First-principles data

cadmium aluminum sulfide CdAl2S4 (I41/amd), P(S), substituted fraction x = 1/16 | vdW-DF | computed largest energy gap near the Fermi level 2.066 eV | computed energy of the lowest unoccupied state relative to the highest occupied state 0.000 eV [experiment: undoped CdAl2S4 (tetragonal, I-4): band gap = 4.2 eV (approximate)]
gallium indium oxide GaInO3 (R-3), (0001) facet, 4.7 Å thick | LDA | conduction band minimum below the vacuum level 4.25 eV